First-principles data

Within r2SCAN+rVV10, a free-standing (001) slab of tetragonal (P42/nmc) ZrO2 with 2 cation layers (indexed on a 3.6 × 3.6 × 5.2 Å cell, with 2 H2O taken up on each face per 26 Å² cell) (remark: not checked against measurements; it may have no barrier to the lower form; sensitive to the arrangement of H; only metastable) is found to have a (d_1,2 − d_bulk)/d_bulk for cation planes numbered from the face with higher E_vac of -1.9 %.
Within RPBE on rescaled rev-vdW-DF2 geometries, Hf_Al in NiAl(100) (Al-terminated, top-plane site) (remark: the same calculation in rev-vdW-DF2 missed its lab check on pure metals) is found to have a segregation energy relative to the equivalent site 5.7 Å below the surface (negative if this site is favored) of -0.69 eV.